Computed values

crystal & space group & case & functional & result \\
\hline
CdZn2SSe2 & Imm2 & - & DFT-HSE06 & calculated band gap 2.20 eV \\
RbC2N2Br & C2/m & -0.75% biaxial strain in the (001) plane & DFT-HSE06 & calculated minimum direct energy gap 6.740 eV \\